DFT results

| compound | symmetry | functional | rms Fermi velocity [10⁵ m/s] | plasma energy along the a direction [eV] | plasma energy along the b direction [eV] | plasma frequency ω$_p$ along c [eV] |
|---|---|---|---|---|---|---|
| SmCoGe | Pnma | r2SCAN meta-GGA | 1.61 | 1.82 | 1.34 | 1.52 |
| Al$_2$MnSi | P6$_3$/mmc | r2SCAN meta-GGA | 4.04 | 3.52 | 3.52 | 1.91 |
| Ir$_2$MnTi | P4/mmm | r2SCAN meta-GGA | 5.39 | 3.46 | 3.46 | 4.92 |
| tau4-Al$_3$FeSi$_2$ | Pbcn | r2SCAN meta-GGA | 3.69 | 2.19 | 2.12 | 3.62 |
| Ir$_2$MgGd$_2$ | Immm | r2SCAN meta-GGA | 4.38 | 3.87 | 3.53 | 2.84 |
| Al$_3$Mn | I4/mmm | r2SCAN meta-GGA | 4.77 | 4.28 | 4.28 | 3.36 |